{"compound": "NbSi₂", "space_group": "P6₂22, hexagonal", "system": "Mn in solid solution, chemical-potential range limited by precipitation of the pure elements or by vacancies forming spontaneously, without other compounds as competing phases", "method": "PBEsol on r²SCAN geometries", "remark": "not checked against measurements", "equilibrium activation energy for diffusion by the interstitial mechanism, relative to its most stable site (Nb-rich limit) [eV]": 3.02, "equilibrium activation energy for diffusion by the interstitial mechanism, relative to its most stable site (Si-rich limit) [eV]": 4.29}
{"compound": "ordered Mg₀.₁₂₅Zn₀.₈₇₅Se", "space_group": "F4̄3m, cubic", "system": "substitutional Ir on the Mg site (IrMg), alloy with an ordered atomic arrangement", "method": "DD-RSH-CAM", "max. stable charge state q [e]": 2, "lowest value of q among the stable charge states [e]": -1}
{"compound": "w-AlN", "system": "Zn–Zr complex (ZnAl–ZrAl), charge -1, spin 1/2, about Cs symmetry, nucleus: Zr with 5 N at 1.99 to 2.70 Å, part of the defect and with the most spin", "method": "HSE06", "remark": "not checked against measurements", "⁹¹Zr quadrupole coupling constant CQ [MHz]": -25.8, "asymmetry parameter η": 0.31}
{"compound": "HfC", "space_group": "Fm3̄m, cubic", "system": "vacancy-assisted Rh migration, substitutional on the C site, paired with V_C", "method": "optB86b-vdW on r²SCAN geometries", "remark": "the same calculation in r2SCAN missed its lab check", "activation energy of diffusion at a fixed vacancy concentration [eV]": 2.87}
{"compound": "amorphous In-Zn-O with In:Zn = 1:1", "system": "Zn atom (bonded to 4 O; 3.39 Å from the defect) at an O vacancy (charge +2; the missing O was bonded to 4 In; nearest metals In at 2.6 Å, In at 2.7 Å, In at 2.7 Å, In at 2.8 Å and Zn at 3.4 Å)", "method": "r²SCAN", "remark": "such values missed their lab check; a learned potential made the glass; includes a lasting rearrangement of the glass", "C_Q(⁶⁷Zn) [MHz]": 18.3, "electric field gradient asymmetry parameter": 0.18}
{"compound": "TiN", "space_group": "Fm-3m", "system": "Os migration by the vacancy mechanism, on N's site, paired with a vacancy of N", "method": "r²SCAN", "remark": "not checked against measurements", "solute–vacancy binding energy (positive = attractive) [eV]": 0.18}
{"compound": "monoclinic (P21/c) Hf0.5Zr0.5O2 with Be on 3.12% of the cation sites and compensating vacancies on 1.56% of the O sites", "system": "clamped to the polar phase's (001) plane at 0% biaxial strain, in its own lowest orientation, one quasi-random Zr16Hf15BeO63 cell", "method": "r²SCAN", "remark": "not checked against measurements", "total energy difference with respect to the Pca2_1 ferroelectric film [meV per formula unit]": -48.4}
{"compound": "aqueous equilibrium [MoO3(HPO4)]²⁻ + H3PO4 + H2O ⇌ [MoO2(HPO4)(H2PO4)(OH)(H2O)]²⁻", "system": "ligand, in any protonation state: phosphate", "method": "PBE0-D3(BJ)/SMD//B3LYP-D4 with 12 explicit outer waters", "remark": "not checked against measurements, and ωB97M-V/SMD's mean absolute error on binding constants is 2.5 log units", "common logarithm of the reaction equilibrium constant at 25 °C": -3.2}
{"compound": "a-In–Ga–Zn–O with cation ratio In:Ga:Zn = 2:3:1", "system": "In atom (bonded to 6 O at 2.01 to 2.59 Å), melt-quench model no. 8, without defects", "method": "r²SCAN", "remark": "such values missed their lab check, which had only other elements; a learned potential made the glass", "quadrupole coupling constant C_Q of ¹¹⁵In [MHz]": -254, "electric field gradient asymmetry parameter": 0.80}
{"compound": "rutile SnO2", "space_group": "P42/mnm", "system": "F on O's site next to Zn on Sn's site, charge 0, spin 1/2, about Cs symmetry, nucleus: Sn with 6 O at 2.06 to 2.07 Å, 4.81 Å from the atom with the most spin, mean of 2 alike", "method": "PBEsol on HSE06 geometries", "remark": "the isotropic part lacks core polarization", "isotropic ¹¹⁹Sn hyperfine coupling constant A_iso [MHz]": 22.9, "A_dip(¹¹⁹Sn) (A∥ = A_iso + 2A_dip) [MHz]": -0.25}
{"compound": "amorphous SiO2 with 4.1 OH per nm²", "system": "band of the wag of CH2 bonded to C and N (2 modes per cell) at the reacting site after the step O-H* + SiMe3(NC4H8) → O-SiMe2(NC4H8)* + CH4, 1.5 nm² cell", "method": "r²SCAN+rVV10", "remark": "one small patch, and a learned potential made the glass; the product may have lower forms", "contrib. of named motion to band [%]": 68}
{"compound": "zb-ZnS(110), bare", "system": "etch step *SH + *SH → *S + H2S(g) (H2S forming from SH and a neighbouring SH; once the site has reacted with 2 HCl), 1.22 nm² supercell", "method": "r²SCAN+rVV10", "remark": "the path doesn't form the gaseous product; the saddle covers only a later part of the step", "sulfur-hydrogen distance in the transition-state geometry, for the bond that forms [angstrom]": 1.57, "interatomic S-H distance in the activated complex (bond cleaved by the reaction) [angstrom]": 1.82, "S–Zn separation at the saddle point (shortest of 3 bonds broken in the reaction) [angstrom]": 2.40, "S–Zn separation at the saddle point (longest of 3 bonds broken in the reaction) [angstrom]": 3.74, "lower bound on the imaginary-mode wavenumber of the transition state [cm-1]": 602}
{"compound": "rutile GeO₂", "space_group": "P4₂/mnm, tetragonal", "system": "Al–Al complex (AlGe–AlGe), charge -1, spin 1/2, about Cs symmetry, nucleus: Al with 6 O at 1.84 to 2.01 Å, part of the defect, 2.01 Å from the atom with the most spin", "method": "PBEsol on HSE06 geometries", "remark": "the isotropic part lacks core polarization", "²⁷Al isotropic hyperfine coupling constant [MHz]": -10.1, "²⁷Al anisotropic hyperfine constant b (A∥ = a + 2b) [MHz]": 0.38}
{"compound": "monoclinic ZrO₂", "system": "substitutional Ge on the Zr site (GeZr), direction-averaged, at a neutral defect density of 1e20 cm^-3", "method": "r²SCAN + T-matrix and Boltzmann transport", "remark": "this method missed its lab check; the host's anharmonic force constants fit less well than usual", "lattice thermal conductivity at 300 K with a boundary scattering length of 20 nm [W m-1 K-1]": 4.71, "lattice thermal conductivity at 300 K with a boundary scattering length of 100 nm [W m-1 K-1]": 6.74, "lattice thermal conductivity at 300 K with a boundary scattering length of 1000 nm [W m-1 K-1]": 8.74}
{"compound": "Zn replacing Hf near the interface of an amorphous HfO₂ layer on amorphous InGa₃Zn₂O₈", "system": "within a-InGa₃Zn₂O₈, 0.1 Å beyond interface 1, first shell of 6 O", "method": "TASK", "remark": "one site in one model; one charge is only metastable; the glass itself may hold the carrier; includes a wider rearrangement of the stack; involves a charge at which the stack's own anions bond to each other; not converged with the cell's size; the same calculation in HSE06 missed its lab check", "+2/+1 trap level above the valence band edge of amorphous InGa₃Zn₂O₈ [eV]": -0.80}
{"compound": "gas-phase abstraction Ni(Me-amd)2 + CH3 → Ni(CH3NC(CH3)NCH2)(Me-amd) + CH4", "system": "Me-amd: N,N'-dimethylacetamidinate", "method": "ωB97M-V//ωB97X-D3(BJ)", "remark": "this method missed its lab check on transition metals' reaction enthalpies; spin-contaminated", "298 K reaction enthalpy [kJ/mol]": -96.8, "ΔGr at 1 bar and 100 °C [kJ/mol]": -99.1, "ΔGr at 1 bar and 200 °C [kJ/mol]": -99.8, "ΔGr at 1 bar and 300 °C [kJ/mol]": -100.5, "ΔGr at 1 bar and 400 °C [kJ/mol]": -101.1}
{"compound": "amorphous In-Ga-Zn oxide (In:Ga:Zn = 1:1:2)", "system": "In atom (bonded to 5 O; 3.07 Å from the defect) at an O vacancy with one H 2.1 Å away (charge -1; as H on metal; the missing O was bonded to 2 Ga and 1 Zn; the metals nearest to the vacant site are Ga at 1.4 Å, Ga at 1.4 Å, Zn at 2.1 Å, In at 3.1 Å and Zn at 3.1 Å)", "method": "HSE06 on r²SCAN geometries", "remark": "such values missed their lab check, which had only other elements; a learned potential made the glass; metals trap two of the electrons, and in HSE06 such forms are almost never as stable as charge +1", "quadrupole coupling constant C_Q of ¹¹⁵In [MHz]": -341}
{"compound": "α-Al₂O₃", "system": "Ga–N complex (GaAl–NO), charge 0, spin 1/2, about C1 symmetry, nucleus: Ga with 1 N at 1.89 Å and 5 O at 1.90 to 2.09 Å, part of the defect, 1.89 Å from the atom with the most spin", "method": "r²SCAN on HSE06 geometries", "remark": "the isotropic part lacks core polarization; in a test radical the isotropic part was over 25% off the all-electron value", "isotropic hf interaction constant a of ⁶⁹Ga [MHz]": -93.5, "⁶⁹Ga anisotropic hyperfine parameter b (A∥ = a + 2b) [MHz]": 3.98}
{"compound": "amorphous In-Ga-O with In:Ga = 3:1", "system": "O atom (bonded to 2 In and 2 Ga at 1.87 to 2.35 Å), melt-quench model no. 6, without defects", "method": "r²SCAN", "remark": "such values missed their lab check; a learned potential made the glass", "¹⁷O quadrupolar coupling constant C_Q [MHz]": 3.28, "electric field gradient asymmetry parameter": 0.45}
{"compound": "clean GaAs(110) surface", "system": "N atom (bonded to 2 C and Sn; one of 2 alike) of intact adsorbed Sn(NMe2)4, adsorbed at a surface density of 0.74 × 10¹⁴ per cm²", "method": "r²SCAN on r²SCAN+rVV10 geometries", "remark": "partly dissociated, with a bond stretched by over 18%", "ground-state q_Bader(N) [e]": -1.29, "N Bader charge (core-hole state, incl. hole charge) [e]": -1.21, "increase in the adsorbate's Bader electron population with the core hole (an overestimate of the charge transfer)": 0.33, "range of initial-state N 1s core-level shifts among like atoms (max − min) [eV]": 0.23}
{"compound": "gaseous SbCl2(OMe2)", "system": "name: dichloro(dimethyl ether)antimony", "method": "ωB97M-V//ωB97X-D3(BJ)", "remark": "not checked against measurements", "adiabatic ionization potential [eV]": 6.68}
{"compound": "zinc-blende ZnSe", "system": "Se antisite on the Zn site (SeZn), spin magnetic moments of 1 and 0 μB in charge states +1 and 0, respectively", "method": "r²SCAN", "remark": "such values missed their lab check", "energy released on relaxing charge state +1 from the equilibrium geometry of charge state 0 to its own [eV]": 0.30, "Huang–Rhys S of the final charge state +1 after a vertical transition at the geometry of charge state 0": 20, "effective mode energy in charge state +1, one-dimensional +1/0 configuration coordinate [meV]": 13, "energy released on relaxing charge state 0 from the equilibrium geometry of charge state +1 to its own [eV]": 0.49, "Huang–Rhys S of the final charge state 0 after a vertical transition at the geometry of charge state +1": 31, "effective mode energy in charge state 0, one-dimensional +1/0 configuration coordinate [meV]": 15}
{"compound": "single tungsten adatom on Mo(110) whose surface layer is a quarter Ru", "method": "RPBE", "remark": "not checked against measurements; the added element's arrangement is assumed", "lowest hopping diffusion barrier [eV]": 1.082, "barrier for replacement of a surface-layer atom by the adatom (exchange process) [eV]": 1.684}
{"compound": "solid Hf(C7H13N2)2(NEt2)2 (C7H13N2 has SMILES CN=C(C)C=C(C)[N-]C)", "system": "molecular crystal, space group P21/c, 4 formula units per primitive cell, hypothetical packing copied from the Zr analogue", "method": "r²SCAN-D4//rev-vdW-DF2", "remark": "the same calculation in rev-vdW-DF2 missed its lab check on differences between like compounds", "ΔE_sub (static, no vibrations) [kJ/mol]": 129.8, "sublimation enthalpy at 298 K, estimated as the static lattice energy magnitude minus 2RT [kJ/mol]": 124.9, "D4 term of the sublimation energy excluding zero-point and thermal effects [kJ/mol]": 91.1}